Computed values

When an O atom (bonded to 1 In and 2 Ga; 2.66 Å from the defect) at an O vacancy (charge +2; the missing O was bonded to 1 In, 1 Ga and 1 Zn; nearest metals Ga at 2.4 Å, Zn at 2.6 Å, In at 2.6 Å, Ga at 2.8 Å and Ga at 2.9 Å) in amorphous phase of In-Ga-Zn-O with 1:4:1 cation stoichiometry is calculated with HSE06 on r2SCAN geometries (remark: such values missed their lab check; a learned potential made the glass), the quadrupole coupling C_Q of ¹⁷O is 5.68 MHz. We ran LAK on r2SCAN geometries on an O atom (bonded to 3 In and 1 Zn; 3.12 Å from the defect) at interstitial H (charge -1; as a hydroxyl; nearest metals In at 2.6 Å, In at 2.7 Å, In at 2.7 Å, In at 3.0 Å and In at 3.1 Å) in a-InZnO (In:Zn = 5:1) (remark: such values missed their lab check; a learned potential made the glass; it may ionize in a larger cell; metals trap two of the electrons, and in HSE06 such forms are almost never as stable as charge +1; includes a lasting rearrangement of the glass) and found that its quadrupole coupling C_Q of ¹⁷O is 1.54 MHz. When an O atom (bonded to 2 In and 1 Ga at 1.91 to 2.12 Å) in amorphous In-Ga-Zn oxide (In:Ga:Zn = 3:2:1) (defect-free, quenched sample 3) is calculated with HSE06 on r2SCAN geometries (remark: such values missed their lab check; a learned potential made the glass), the quadrupole coupling C_Q of ¹⁷O is 3.33 MHz. We ran HSE06 on r2SCAN geometries on an O atom (bonded to 3 In and 1 Ga; to 2 In and 1 Ga without the defect; 2.42 Å from the defect) at interstitial H (charge -1; as H on metal; nearest metals In at 1.9 Å, In at 1.9 Å, Ga at 2.3 Å, In at 3.2 Å and Ga at 3.3 Å) in a-InGaO (In:Ga = 2:1) (remark: such values missed their lab check; a learned potential made the glass; usually not the lowest form at this charge) and found that its quadrupole coupling C_Q of ¹⁷O is -2.69 MHz. When an O atom (of a hydroxyl; neighbours Ga at 1.88 Å (which has 4 O), Ga at 1.94 Å (5 O); H at 0.976 Å; 0.98 Å from the defect) at interstitial H (charge +1; as a hydroxyl; nearest metals Ga at 2.4 Å, Ga at 2.5 Å, Ga at 3.0 Å, Ga at 3.1 Å and Ga at 3.2 Å) in Ga$_2$O$_3$ (amorphous) is calculated with DFT-r2SCAN (remark: such values missed their lab check; a learned potential made the glass), the quadrupole coupling C_Q of ¹⁷O is 8.00 MHz and the field-gradient asymmetry η is 0.79. When an O atom (bonded to 1 In, 1 Ga and 1 Zn; 2.53 Å from the defect) at interstitial H (charge -1; as H on metal; nearest metals In at 1.9 Å, In at 1.9 Å, Ga at 3.2 Å, Ga at 3.3 Å and Ga at 3.3 Å) in amorphous phase of In-Ga-Zn-O with 3:1:1 cation stoichiometry is calculated with HSE06 on r2SCAN geometries (remark: such values missed their lab check; a learned potential made the glass; usually not the lowest form at this charge), the quadrupole coupling C_Q of ¹⁷O is 4.82 MHz. We ran DFT-r2SCAN on an O atom (bonded to 1 In and 2 Ga; 2.80 Å from the defect) at an O vacancy holding two H (charge 0; as two H on metals; the missing O was bonded to 1 In, 1 Ga and 1 Zn; nearest metals Ga at 1.7 Å, Zn at 2.0 Å, In at 2.6 Å, Zn at 3.0 Å and In at 3.6 Å) in low-density amorphous structure of InGaZnO$_4$ at 5.24 grams per cubic centimetre (remark: such values missed their lab check; a learned potential made the glass; includes a lasting rearrangement of the glass) and found that its quadrupole coupling C_Q of ¹⁷O is 5.48 MHz and its field-gradient asymmetry η is 0.51. When an O atom (bonded to 1 In, 1 Ga and 1 Zn at 1.82 to 2.19 Å) in amorphous In-Ga-Zn oxide (In:Ga:Zn = 2:1:3) (defect-free, quenched sample 4) is calculated with DFT-r2SCAN (remark: such values missed their lab check; a learned potential made the glass; the sign means little, as η is near 1), the quadrupole coupling C_Q of ¹⁷O is -5.21 MHz and the field-gradient asymmetry η is 0.95.